DFT results

Q: What does rev-vdW-DF2 give for SiH₃CH₃(ads) → SiH₂CH₃(ads) + H(ads) on iPr-dad-precovered (0.6 nm⁻²) Co/Si-terminated CoSi(100) (1.56 nm² cell, iPr-dad: 1,4-diisopropyl-1,4-diazabutadiene) (remark: this method missed its lab check on clean surfaces' barriers)?
A: The E_a,rev (from separately adsorbed products) is 0.78 eV and the E_TS − E(gas-phase reactant) is -1.02 eV.

Task: estimate the r2SCAN+rVV10//rev-vdW-DF2 result for the reaction SiH₂I₂* → SiH₂I* + I* on Si-terminated PtSi(011) (axes b < a < c) precovered with 17.7 Pt per nm² (simulation cell of 1.58 nm² in the surface plane) (remark: the same calculation in rev-vdW-DF2 missed its lab check on clean surfaces' barriers; the surface itself rearranges; an adsorbed state may be short-lived; the saddle is mainly another motion than the bond's breaking; further bonds break past the saddle).
Answer: E_a,rev (from separately adsorbed products) 1.66 eV

Q: What does optB88-vdW//rev-vdW-DF2 give for the reaction AlH(CH3)2* → Al(CH3)2* + H* on Al-terminated RuAl(100) precovered with 1.9 dmbd per nm² (1.61 nm² cell, dmbd: 2,3-dimethylbutadiene) (remark: the same calculation in rev-vdW-DF2 missed its lab check on clean surfaces' barriers; the program warned about an electronic state)?
A: The E_a,rev (from separately adsorbed products) is 0.87 eV.

Task: estimate the RPBE//rev-vdW-DF2 result for BH₃(ads) → BH₂(ads) + H(ads) on acetylacetonate-covered Rh(211) (1.7 ligands/nm²) (1.78 nm² cell, acac: acetylacetonate) (remark: an adsorbed state may be short-lived).
Answer: E_a,rev (from separately adsorbed products) 0.53 eV